DFT results

SrMg<sub>2</sub>O<sub>3</sub> (strontium magnesium oxide) [Immm, #71], (011) face
functional: DFT-r2SCAN
specific surface energy: 1.25 J/m²

Ni<sub>4</sub>Si (nickel silicide) [Cmmm, #65], (010) face
functional: DFT-r2SCAN
specific surface energy: 2.43 J/m²

Cu2HgSiTe3Se [Cm], (11-1) surface
functional: DFT-r2SCAN
specific surface energy: 0.35 J/m²

In<sub>5</sub>Bi<sub>2</sub>Te (indium bismuth telluride) [I4/mcm, #140], (111) face
functional: r²SCAN+rVV10
specific surface energy: 0.46 J/m²

PrAu2In [Fm-3m], (2 1 1) surface
functional: DFT-r2SCAN
specific surface energy: 0.98 J/m²

Mn<sub>5</sub>Ga<sub>6</sub> intermetallic [C2/m, #12], (110) face
functional: DFT-r2SCAN
specific surface energy: 1.27 J/m²

Hf<sub>2</sub>TcOs intermetallic [Fm-3m, #225], (211) face
functional: DFT-r2SCAN
specific surface energy: 2.94 J/m²

Pd5TlAs [P4/mmm], (001) surface
functional: DFT-r2SCAN
specific surface energy: 1.18 J/m²

Sm2RhGe3 [P6/mmm], (21-31) surface
functional: DFT-r2SCAN
specific surface energy: 1.23 J/m²

PdBi<sub>3</sub> intermetallic [Im-3, #204], (100) face
functional: DFT-r2SCAN
specific surface energy: 0.48 J/m²

NiPtGe<sub>2</sub> (nickel platinum germanide) [P2<sub>1</sub>/m, #11], (101) face, NSP calculation
functional: DFT-r2SCAN
specific surface energy: 1.30 J/m²

bismuth oxyselenide(001) [I4/mmm, #139]
functional: r²SCAN+rVV10
remark: may be polar
specific surface energy: 1.68 J/m²